Simulation summary

Task: estimate the r²SCAN+rVV10 result for WMo3S8 in Pmm2.
Answer: theoretical max. energy gap near EF 0.858 eV and theoretical energy of the lowest unoccupied state relative to the highest occupied state 0.858 eV

Q: What does GGA-PBEsol give for the (100) surface of TiNbO4 in Cmmm (9.9 Å film)?
A: The vacuum work function is 4.7 eV.